Calculated properties

| formula | space group | theory | formation energy [eV per atom] |
|---|---|---|---|
| TaMo2Ga | P4/mmm | HSE | -0.10 |
| ZrNbRu | I4mm | GGA-PBEsol | -0.32 |